Simulation summary

Crystal & Symmetry & Functional & Remark & E$_{TS}$ for NH$_3$ dissociation in r2SCAN [eV] \\
\hline
monoclinic Nd$_4$SmTbTa$_2$N$_8$ (241) & C2/m, #12 & r2SCAN & on (241), N next to Tb, H to N and Tb, at a higher saddle than the lowest, with the bond at 1.32 Å & -0.3 \\